LaAlH6 (11-20) surface (R-3m), 9.7 Å thick film / DFT-PBEsol / distance between the film's outermost nuclei: 8.757 Å / shortest distance between two atoms: 1.705 Å
α-HGaO2 (Pnma), (010) surface, 4.5 Å film / DFT-PBEsol / distance between the film's outermost nuclei: 5.312 Å / shortest distance between two atoms: 0.990 Å
Rb2KScH6 (1 1 0) surface (Fm-3m), 9.7 Å thick film / DFT-PBE / distance between the film's outermost nuclei: 8.709 Å / shortest distance between two atoms: 1.952 Å
fcc Ca (Fm-3m), (110) surface, 17.4 Å film / DFT-PBEsol / distance between the film's outermost nuclei: 15.32 Å
NaHS (0 1 0) surface (P2_1/m), 9.0 Å thick film / DFT-r2SCAN / distance between the film's outermost nuclei: 7.706 Å / shortest distance between two atoms: 1.344 Å
Li3Cl2I (I4/mmm), (110) surface, 8.2 Å film / DFT-r2SCAN / distance between the film's outermost nuclei: 6.501 Å
β-SbO2 (0 0 1) surface, 11.7 Å thick film / DFT-PBEsol / distance between the film's outermost nuclei: 10.91 Å
γ-ZrH (1 0 1) surface, 10.9 Å thick film / DFT-PBE / distance between the film's outermost nuclei: 9.796 Å / shortest distance between two atoms: 1.996 Å
Li4RhH4 (0 0 1) surface (I4/m), 8.1 Å thick film / DFT-PBEsol / distance between the film's outermost nuclei: 6.074 Å / shortest distance between two atoms: 1.702 Å
KLiZnS2 (I-4m2), (100) surface, 3.9 Å film / DFT-PBEsol (remark: doubtful) / distance between the film's outermost nuclei: 4.564 Å
Na4H3F (P4/mmm), (110) surface, 12.0 Å film / DFT-PBE / distance between the film's outermost nuclei: 9.701 Å / shortest distance between two atoms: 2.335 Å
Li2PdH4 (1 0 1) surface (I4/mmm), 14.7 Å thick film / DFT-PBE / distance between the film's outermost nuclei: 12.91 Å / shortest distance between two atoms: 1.643 Å
LiCoAs (P4/nmm), (001) surface, 18.2 Å film / DFT-PBEsol (remark: doubtful) / distance between the film's outermost nuclei: 16.02 Å
bct In (0 0 1) surface, 6.9 Å thick film / DFT-PBE / distance between the film's outermost nuclei: 4.514 Å
HInO2 (1 0 0) surface (Pmn2_1), 11.7 Å thick film / DFT-PBE / distance between the film's outermost nuclei: 10.38 Å / shortest distance between two atoms: 1.019 Å
cotunnite-type CaH2 (0 1 0) surface (Pnma), 5.3 Å thick film / DFT-PBEsol / distance between the film's outermost nuclei: 4.276 Å / shortest distance between two atoms: 2.091 Å